Calculated properties

1. TaBeSi (space group P63/mmc, #194): DFT-LDA enthalpy of formation -0.3 eV per atom
2. SnSi7 (space group P-43m, #215): DFT (r2SCAN) (remark: doubtful: it includes the strain energy of another functional's geometry) enthalpy of formation 0.1 eV per atom
3. TaSiC2 (space group P-4m2, #115): DFT (r2SCAN) (remark: doubtful: it includes the strain energy of another functional's geometry) enthalpy of formation -0.1 eV per atom
4. Al2CuIr (space group P-6m2, #187): DFT (r2SCAN) (remark: doubtful: it includes the strain energy of another functional's geometry) enthalpy of formation -0.4 eV per atom
5. Li4H3I (space group Pm-3m, #221): DFT-LDA enthalpy of formation -0.4 eV per atom
6. GaY2ScN4 (space group R-3m, #166): PET-OMat-S (machine-learned potential) enthalpy of formation -1.3 eV per atom
7. Mg2FeCl6 (space group Fm-3m): DFT (r2SCAN) enthalpy of formation -1.0 eV per atom
8. Pt2CuAl (space group I-4m2): AM05 enthalpy of formation -0.5 eV per atom
9. RuRhAgCu (space group F-43m): DFT (r2SCAN) (remark: doubtful) enthalpy of formation 0.5 eV per atom
10. Mg8SiGe3 (space group Pm-3m, #221): PET-OMAD-S (machine-learned potential) enthalpy of formation -0.3 eV per atom
11. AlB2N2P (space group P3m1, #156): DFT (PBEsol) enthalpy of formation -0.7 eV per atom
12. NbWC2 (space group Imm2, #44): DFT (PBE) enthalpy of formation -0.2 eV per atom
13. Zn2SSe (space group P3m1, #156): DFT-LDA enthalpy of formation -0.8 eV per atom
14. L12 Ga3Sc: WC (remark: doubtful: it includes the strain energy of another functional's geometry) enthalpy of formation -0.6 eV per atom
15. W2Ti (space group I4/mmm, #139): DFT (PBE) enthalpy of formation 0.0 eV per atom
16. WGeSi (space group Fdd2, #43): SCAN (remark: doubtful: it includes the strain energy of another functional's geometry) enthalpy of formation 0.1 eV per atom
17. TiWHfC3 (space group P3m1, #156): DFT (PBE) (remark: doubtful: it includes the strain energy of another functional's geometry) enthalpy of formation -0.6 eV per atom
18. AuLa (space group Cmcm, #63): PET-OMat-S (machine-learned potential) enthalpy of formation -0.9 eV per atom
19. VHf2N3 (space group P-3m1, #164): DFT (PBEsol) (remark: doubtful) enthalpy of formation -1.6 eV per atom
20. CuAu-type GaInP2: DFT (PBEsol) enthalpy of formation -0.3 eV per atom
21. LiNi2Si (space group Fm-3m): DFT (PBEsol) enthalpy of formation -0.5 eV per atom
22. AlInN2 (space group R3m, #160): DFT (PBE) (remark: doubtful: it includes the strain energy of another functional's geometry) enthalpy of formation -0.5 eV per atom
23. sudburyite (PdSb) (space group P63/mmc): DFT (PBEsol) enthalpy of formation -0.5 eV per atom
24. Al2CuRh (space group P4/mmm, #123): DFT (PBE) enthalpy of formation -0.6 eV per atom